First-principles data

formula; symmetry; case; functional; remark; highest Γ-point phonon frequency [cm^-1]; measured
S3Te2Zn5; R3m, no. 160; -; PET-MAD-S 1.6 (machine-learned potential); without LO-TO splitting; 329; -
CHfNbSi; R3m, no. 160; -; PET-MAD-S 1.6 (machine-learned potential); without LO-TO splitting; 614; -
Mg3Sb2; P-3m1; -; LAK; without LO-TO splitting; 249; -
rutile SnO2; P42/mnm; -; rigid-ion Morse (force field); without LO-TO splitting; 857; highest zone-centre phonon 776 cm⁻¹ (rutile, single crystal, B2g, Raman)
AgIn; P-6m2, no. 187; +1.5% [11-20] uniaxial strain; PET-MAD-S 1.6 (machine-learned potential); without LO-TO splitting; 144; -
C15 Au2Na; -; under biaxial strain of -1.5% in the (001) plane; DFT (PBE); without LO-TO splitting; 197; -
Ge3Si; P-4m2, no. 115; under biaxial strain of +1.2% in the (001) plane; GFN1-xTB (tight binding); without LO-TO splitting; 311; -
CdHg2Te3; P3m1, no. 156; -; DFT (r2SCAN); without LO-TO splitting; 145; -
ZrHfTi2Si4; Pmmm; -; PET-MAD-S 1.6 (machine-learned potential); without LO-TO splitting; 363; -
Sc4InN5; C2/m; -; PET-MAD-S 1.6 (machine-learned potential); without LO-TO splitting; 599; -
Ag2AlLi; P4/mmm, no. 123; under biaxial strain of +1.5% in the (001) plane; MACE-MPA-0 (machine-learned potential); without LO-TO splitting; 326; -
HfNbRu4Si4; P4/mmm, no. 123; -; PET-OMat-S (machine-learned potential); without LO-TO splitting; 503; -
AsSiW; P4/nmm, no. 129; -; DFT (PBE); without LO-TO splitting; 433; -
TlPbI3; Pm-3m; at 4 GPa; MS2; without LO-TO splitting; 140; -
HfO4Pb; P-4m2, no. 115; -; DFT (PBE); without LO-TO splitting; 607; -
Au2Cd3Ni3; Pmmm, no. 47; -; DFT (PBE); without LO-TO splitting; 189; -